formula & space group & theory & CIELAB lightness L* & a* (CIELAB colour) & CIELAB yellow-blue coordinate b* & colour coordinate C* (CIELAB) \\
\hline
YPd6In & P4/mmm & DFT-r2SCAN & 81 & -3 & 0.00 & 3 \\
WCo2B4 & Immm & DFT-r2SCAN & 80 & -1 & 6 & 6 \\